Computed values

crystal & system & method & remark & S binding energy at fixed charge state q = 0 (free-atom reference, positive = bound) [eV] & energy cost of removing the bound S as a free atom with the Fermi energy at the valence band edge E_v of In0.5Ga0.5As [eV] & E_b vs. free S atom (E_F = E_v + E_g/2 in In0.5Ga0.5As, > 0 if bound) [eV] & binding energy with respect to free atomic sulfur for a Fermi level at the In0.5Ga0.5As conduction-band edge (positive means favourable) [eV] \\
\hline
S-containing O vacancy near the interface of Al2O3 on an As-terminated In0.5Ga0.5As(001) surface & 1.0 Å into the amorphous Al2O3 from interface 1, the upper As-terminated (001) face of In0.5Ga0.5As against Al2O3 & DFT (r2SCAN) & one site in one model; includes a wider rearrangement of the stack; not checked against measurements & 4.26 & 4.26 & 4.26 & 4.26 \\